DFT results

formula; symmetry; case; method; remark; result
hydroxylated monoclinic HfO2(-111), with 2.3 terminal OH and 2.3 bridging OH per nm²; -; "reaction O-H* + O-Ga(OH)2* → (O)2Ga(OH)* + H2O (condensation; following O-H* + GaMe3 → O-GaMe2* + CH4 and then O-GaMe2* + H2O → O-GaMe(OH)* + CH4 and then O-GaMe(OH)* + H2O → O-Ga(OH)2* + CH4; the grafted Ga is bonded to one O and one OH of the surface), 1.31 nm² cell"; r2SCAN+rVV10; -; "Bader net atomic charge on the reacting H atom, transition state 0.62 e; Bader net atomic charge on the reacting Ga atom, transition state 1.93 e"
cyclo[C(CH₃)(SiI)CHCHCHCH]* dissociation to cyclo[C(CH₃)(Si)CHCHCHCH]* + I* over the Sc/Si-terminated (010) surface of ScSi (indexed with c < a < b); -; -; harmonic transition-state theory on rev-vdW-DF2; this method missed its lab check on barriers; "log10 k_f(200 °C) in s⁻¹ 12.2; log10 k_f(300 °C) in s⁻¹ 12.3; log10 k_f(400 °C) in s⁻¹ 12.3; log10 of the backward rate constant in site⁻¹ s⁻¹ at 300 °C and unit coverages -9.5"
hydroxylated alpha-phase Al₂O₃ (0001) with 15.3 × 10¹⁴ bridging OH groups per cm²; -; "O atom (bonded to C and Al; accepting an H bond from O; one of 3 alike) of intact adsorbed Al(OiPr)3, θ = 0.73 nm⁻²"; r2SCAN ΔSCF on r2SCAN+rVV10 geometries; not checked against measurements; "core-level O 1s binding-energy shift (relative to O bonded to C and Al in gaseous Al(OiPr)3) -1.35 eV; initial-state part of the O 1s shift (relative to O bonded to C and Al in gaseous Al(OiPr)3) -0.50 eV; final-state (screening) part of the O 1s shift (relative to O bonded to C and Al in gaseous Al(OiPr)3) -0.85 eV"
Si dangling bond (backed by two Si and one O) with added SH near the interface of La-doped HfO2/SiO2 on Si(001); -; 0.4 Å deep in Si, interface 4, bottom Si(001)/SiO₂ interface; HSE; "one site in one model; its depth differs with its charge"; net spin moment, q = 0 0.00 Bohr magnetons
missing O atom near the interface of amorphous Al₂O₃ with amorphous SiO₂; -; 1.7 Å from interface 1 on the amorphous SiO₂ side; r²SCAN; "one site in one model; shallow levels aren't counted"; "stable charge state at the a-Al₂O₃ VBM 2 e; stable charge state at the CBM of amorphous Al₂O₃ 0.00 e"
non-crystalline SiOₓ of composition x = 1.75 (Si₄₀O₇₀ cell); -; reaction Si-O + HCl → Si-Cl + H-O of one molecule with one Si-O bond, single bond of length 1.65 Å chosen for a low saddle-point energy, nearest neighbours 3 O and 1 Si for the attacked Si and 2 Si for the leaving O, angle at the latter 146°; transition-state theory on r2SCAN+rVV10; "not checked against measurements; the glass is a bond-switching model; rough, as the saddle's unstable mode wasn't resolved; no tunnelling or back reaction"; "log10 of the frequency factor in s⁻¹ at 25 °C, zero-point term included 11.9; log10 rate coefficient (s⁻¹, molecule already at the bond, 400 °C) 2.1; common logarithm of the rate per bond in s⁻¹ at sorption equilibrium with 1 bar of gas at 400 °C -1.1; log10 of the frequency factor in s⁻¹ at 400 °C, zero-point term included 11.7; log10 rate coefficient (s⁻¹, molecule already at the bond, 900 °C) 6.1; common logarithm of the rate per bond in s⁻¹ at sorption equilibrium with 1 bar of gas at 900 °C 1.7"
MgZnO₂ (Pmc2₁) containing 6.6×10²⁰ cm⁻³ Nb dopants on Zn sites (Nb occupancy of 3.12% of the Zn sites); -; ordered alloy, periodic array of neutral dopants, at the undoped r2SCAN lattice, site symmetry m; r²SCAN; not checked against measurements; "mean radius R_1 of the first coordination shell of Nb 2.066 Å; length of the shortest bond to niobium 2.024 Å; longest Nb nearest-neighbor bond length 2.180 Å; Nb off-center displacement 0.35 Å; total moment μ_tot per dopant 2.01 Bohr magnetons; average bond length of the replaced host atom before doping 1.982 Å"
monoclinic (P21/c) Hf0.5Zr0.5O2 with Ti on 12.5% of the cation sites; -; clamped to the polar phase's (001) plane at 0% biaxial strain, in its own lowest orientation, one quasi-random Hf14Zr14Ti4O64 cell; HSE06 on r2SCAN+rVV10 geometries; not checked against measurements; ΔE relative to the polar Pca2_1 film -56.2 meV per formula unit
wurtzite Al₀.₆₇Sc₀.₃₃N(0001) film sandwiched between two Pt(111) electrodes under short-circuit boundary conditions; -; 8 cation planes thick, ordered alloy with zigzag chains of the rarer cation, fcc Pt strained to fit the film, abrupt single-domain model, with Nb in place of the metal of the electrode's first plane at its top interface; RPBE on r2SCAN+rVV10 geometries; "not checked against measurements; an electrode reconstructed"; "polarisation-induced change in mean electron barrier Δφ_n (both interfaces, up state minus down state) 0.18 eV; E_up − E_down per unit area 2.50 J m⁻²"
underdense amorphous InGaZnO₄ of density 4.75 g/cm³; -; "Ga atom (bonded to 4 O; 3.68 Å from the defect) at an O vacancy holding two H (charge 0; as two H on metals; the missing O was bonded to 1 In and 3 Zn; nearest metals Zn at 1.8 Å, In at 1.9 Å, Zn at 2.0 Å, Zn at 3.2 Å and Zn at 3.2 Å)"; r²SCAN; "not checked against measurements; a learned potential made the glass; includes a lasting rearrangement of the glass; with the core hole its sign may differ"; "Ga 1s binding energy shift without final-state effects, relative to the Ga average in the defect-free film -0.04 eV; Ga 1s binding energy shift without final-state effects, relative to the same atom in the absence of the defect -0.12 eV"
the reaction Ru(Me-amd)2(CO)2* → Ru(CH3NC(CH3)NCH2)(Me-amd)(CO)2* + H* on Al/Ru-terminated RuAl(110); -; Me-amd: N,N'-dimethylacetamidinate; optB88-vdW//rev-vdW-DF2; the same calculation in rev-vdW-DF2 missed its lab check; "E_a from the adsorbed reactant 0.39 eV; apparent activation barrier, referenced to the gas-phase reactant -3.76 eV"
amorphous In-Ga mixed oxide with a molar In-to-Ga ratio of 1:5; -; "In atom (bonded to 5 O and 1 H; to 5 O without the defect; 2.17 Å from the defect) at an O vacancy with one H 3.0 Å away (charge -1; as H on metal; the missing O was bonded to 3 Ga; the metals nearest to the vacant site are Ga at 1.4 Å, Ga at 1.7 Å, Ga at 2.2 Å, Ga at 3.5 Å and Ga at 3.5 Å)"; r²SCAN; "such values missed their lab check, which had only other elements; a learned potential made the glass; metals trap two of the electrons, and in HSE06 such forms are almost never as stable as charge +1; includes a lasting rearrangement of the glass"; "quadrupole coupling constant C_Q of ¹¹⁵In 219 MHz; quadrupolar asymmetry 0.65"
trigonal W₂C; P3̄1m; Auᵢ diffusion; r²SCAN; not checked against measurements; "in-plane migration barrier, (001) plane 1.46 eV; migration barrier in all three dimensions 2.61 eV; formation energy of the highest transition state for Au migration, referenced to bulk Au 7.50 eV"
amorphous indium gallium zinc oxide with an atomic ratio of In:Ga:Zn = 1:4:1; -; 102 O atoms, quenched structure 6, no defects; r²SCAN; "not checked against measurements; a learned potential made the glass"; "σ of the initial-state O 1s CLS over atoms 0.37 eV; most negative O 1s core-level binding-energy shift from the average (initial-state approximation) -1.10 eV; maximum initial-state O 1s CLS (site BE minus the atoms' mean BE) 0.88 eV"
(111) surface of nickel with one adatom; -; reaction NiCl2(CO)* → NiCl2(CO)(g) at the added Ni atom (originally bonded to 3 Ni), periodic surface cell, 1.30 nm² in area; r2SCAN+rVV10; "not checked against measurements; a state may be metastable; another spin state is close in energy"; etch product desorption energy 4.33 eV
BF3 adsorbed on Ir(100); -; -; rev-vdW-DF2; this method missed its lab check; "adsorbate binding energy (negative = attractive) -0.20 eV; formation energy (gas-phase references: HF, BH₃, H₂) -4.35 eV"